## SiF4 on Ru/Si-terminated RuSi(110) (CsCl type) with 3.1 Cl/nm² precoverage, 0.97 nm² of surface per periodic cell
r2SCAN+rVV10//rev-vdW-DF2 results
remark: the same calculation in rev-vdW-DF2 missed its lab check on clean surfaces
energy of adsorption (negative = exothermic): -0.32 eV
shift in adsorption energy vs. the clean surface (positive if weaker): -0.05 eV